DFT results

amorphous SiO₂ with 4.1 Si-CH₃ groups/nm², F atom (bonded to C of the surface) of reacted F2 (split into F (on Si) and CH3F (with CH3 from the slab, with no bond to the surface)), adsorbed at an areal density of 0.69/nm² by r2SCAN+rVV10 (remark: one small patch, and a learned potential made the glass; other products may be lower) -> F–C bond length to the surface 1.39 Å, vertical distance above the highest heavy atom of the adsorbate-free surface -1.6 Å